Calculated properties

DFT (PBEsol) run on Ni-doped Σ7(111) twist grain boundary in fcc Cu, Γ = 1/1.16 atoms/nm² (remark: the same calculation in r2SCAN missed its lab check) finished: E_seg at the most favorable segregation site, relative to a substitutional site in bulk Cu (negative if bound) = 0.02 eV